Compound & Space group & Case & Method & Surface energy per unit area [J/m^2] \\
\hline
orthorhombic ordered CaCd$_{0.75}$Zn$_{0.25}$Hf$_2$O$_6$ & Pmc2$_1$, #26 & (010) face & r²SCAN & 1.42 \\